Ge2SSe3 [Cm], Te substituting for Se (site 3 of 3), 16.7% Te | PBEsol+D3 | computed widest gap near the Fermi level 0.765 eV | computed gap between filled and empty levels 0.765 eV